| crystal | space group | case | functional | remark | result |
|---|---|---|---|---|---|
| (110) Zr5In3 surface | Fmmm | 5.1 Å film | hybrid DFT (HSE06) | - | mean density of states in a window of roughly ±0.2 eV centred on EF 0.772 states/eV per atom |
| (110) Y3Au2Ga surface | P4/mmm | 10.0 Å film | hybrid DFT (HSE06) | - | mean density of states in a window of roughly ±0.2 eV centred on EF 0.489 states/eV per atom |
| (001) UBiTe surface | P4/nmm | 8.9 Å film | DFT (PBEsol) | - | mean density of states in a window of roughly ±0.2 eV centred on EF 2.573 states/eV per atom; degree of spin polarisation around EF 90.63 %; max. atomic spin moment ms 2.468 Bohr magnetons |
| BaIrNiCu | R3m | - | DFT (r2SCAN) | - | mean density of states in a window of roughly ±0.2 eV centred on EF 0.489 states/eV per atom; mean carrier speed at the Fermi energy 3.269 10⁵ m/s |
| Ba3Ga2 | - | (110) thin film, about 12 Å thick | DFT (r2SCAN) | - | mean density of states in a window of roughly ±0.2 eV centred on EF 0.800 states/eV per atom |
| Sr2AgZn | P4/mmm | (110) surface, 10.9 Å film | hybrid DFT (HSE06) | - | mean density of states in a window of roughly ±0.2 eV centred on EF 0.703 states/eV per atom |
| Cu5Sb | - | (010) thin film, about 8 Å thick, with Bi for the outermost Sb | DFT (r2SCAN) | doubtful | mean density of states in a window of roughly ±0.2 eV centred on EF 0.222 states/eV per atom |
| Y6GaAs2 | - | (10-10) thin film, about 14 Å thick (on the ordered crystal's own axes), with La for the outermost Y | DFT (PBEsol) | - | mean density of states in a window of roughly ±0.2 eV centred on EF 1.387 states/eV per atom |